Computed values

We ran r²SCAN on the (101) surface of YRhSi in Pnma and found that its work function φ is 2.9 eV.

When K<sub>4</sub>Nb<sub>3</sub>O<sub>10</sub> (001) in No. 139 is calculated with r²SCAN, the work function φ is 4.4 eV.

When MnPdSb<sub>6</sub> (021) in No. 12 is calculated with r²SCAN, the work function φ is 4.5 eV.

When Na<sub>2</sub>Pd<sub>6</sub>B (110) in No. 225 is calculated with r²SCAN, the work function φ is 4.0 eV.

When MoRh<sub>2</sub> (010) in No. 62 is calculated with r²SCAN, the work function φ is 4.9 eV.

When Nb<sub>4</sub>Cr<sub>2</sub>Si<sub>5</sub> (100) in No. 72 is calculated with r²SCAN, the work function φ is 4.6 eV.

When HoRh<sub>2</sub>P<sub>2</sub> (100) in No. 129 is calculated with r²SCAN, the work function φ is 4.2 eV.

When Nb<sub>3</sub>Ga<sub>2</sub> (110) in No. 127 is calculated with r²SCAN, the work function φ is 4.3 eV.

We ran r2SCAN+rVV10 on In<sub>5</sub>Te<sub>3</sub> (101) in No. 63 and found that its work function φ is 4.3 eV.

When Rh<sub>2</sub>TaGa (111) in No. 225 is calculated with r²SCAN, the work function φ is 5.0 eV.

We ran r2SCAN+D4 on ZrB (0001) in No. 166 and found that its work function φ is 4.7 eV. Experimentally, ZrB (Fm-3m) has a work function of 4.5 eV.

When Nb<sub>8</sub>Os (210) in No. 139 is calculated with r²SCAN, the work function φ is 3.9 eV.